InGaAlN3 (space group Imm2) by revTPSS (remark: doubtful) -> conduction-band effective mass 0.27 mₑ
ordered Ge1.5Si1.5N4 (space group Imm2), +2.25% biaxial strain in the (100) plane by r²SCAN -> conduction-band effective mass 0.38 mₑ
ZnPb3O4 (space group P4mm) by LDA (remark: doubtful) -> conduction-band effective mass 0.45 mₑ
Hf2ZrGe3N8 (space group P1), on the lattice of Hf2ZrSi3N8 by r2SCAN+D3(BJ)-ATM -> conduction-band effective mass 1.19 mₑ
ordered Mg0.4Zn0.6S0.8Se0.2 (space group R3m) by GGA-PBEsol -> conduction-band effective mass 0.18 mₑ
KBiHf2O6 (space group Amm2) by r²SCAN -> conduction-band effective mass 1.14 mₑ
IGZO (space group R3m), +2% biaxial strain in the (0001) plane, other dimensions held by GGA-PBEsol -> conduction-band effective mass 0.17 mₑ; vs measured: unstrained InGaZnO4 (amorphous): electron mass 0.34 m_e
LaYAl2O6 (space group P4/mmm) by r2SCAN+D3(BJ)-ATM -> conduction-band effective mass 0.52 mₑ
Sc2InN3 (space group P-3m1), -1% uniaxial strain along [0001] by LDA -> conduction-band effective mass 0.52 mₑ
ScInN2 (space group R-3m) by GGA-PBE -> conduction-band effective mass 0.42 mₑ
ordered Sn1.5Ge0.5SiN4 (space group Pm) by GGA-PBEsol -> conduction-band effective mass 0.25 mₑ
ordered Sn0.5Ge0.5Se0.5Te0.5 (space group R3m), -1% biaxial strain in the (11-20) plane by LDA (remark: doubtful: the gap is so narrow that the bands may be inverted) -> conduction-band effective mass 0.33 mₑ